Calculated properties

Compound; Symmetry; System; Theory; Density of electronic states g(E) within roughly 0.4 eV on either side of the Fermi level [states/eV per atom]
intermetallic RhPd2In4; I4/mmm, #139; neutral palladium-on-indium antisite defect, 28-atom supercell; PBEsol; 0.450
intermetallic CaAuAgIn; F-43m, #216; neutral vacant calcium site, 32-atom supercell; optPBE-vdW; 0.418